First-principles data

| formula | system | method | remark | internuclear distance of the carbon-hydrogen bond [Å] | height above the topmost non-hydrogen atom of the adsorbate-free surface [Å] |
|---|---|---|---|---|---|
| hydroxylated bixbyite In2O3(111), with 3.4 bridging OH per nm² | C atom (in C12H33HfN4; bonded to 2 H, N and C; C-N 1.46 Å, C-C 1.52 Å; one of 2 alike) of reacted Hf(NEtMe)4 (turned into C12H33HfN4 (with H from the slab, on O)), coverage 0.56 per nm² | r2SCAN+rVV10 | other products may be lower | 1.10 | 2.3 |